{"compound": "atomic Ti adsorbed on Al-terminated Al3Ti(110) precovered with 5.7 Al(CH3) per nm²", "system": "1.4 nm² cell", "method": "rev-vdW-DF2", "remark": "the layer rearranges into a lower form than its reference; the search may have missed a lower arrangement of the layer", "minimum adsorbate–surface Ti–Al distance [Å]": 2.69}